DFT results

gaseous N2O by PBE0-D3(BJ) => N-N distance 1.12 Å, nitrogen-oxygen bond length 1.18 angstrom
formation of Pt(CH3)2(NH2)2 from Pt(CH3)2 and N2H4 by gas-phase oxidative addition by ωB97X-D3(BJ) => cleaved N-N bond distance in the product 3.65 angstrom, Mayer BO of the ruptured N-N bond at the product geometry 0.12, r(Pt–N) for the bond formed in the product 1.93 angstrom, Mayer bond order of the new Pt-N bond in the product 0.99, Hirshfeld atomic charge q(Pt) in the product 0.49 e
TS(RhCl(PF3) + N2H4 → Rh(NH2)2Cl(PF3), gas-phase oxidative addition), along the triplet reaction coordinate by ωB97X-D3(BJ) => N–N distance of the bond being broken 1.87 angstrom, Mayer bond index of the cleaving N–N bond 0.64, Rh-N distance (shorter forming bond) 2.02 Å, Rh-N Mayer bond order (shorter forming bond) 0.61, Rh-N distance (longer forming bond) 2.06 Å, Rh-N Mayer bond order (longer forming bond) 0.65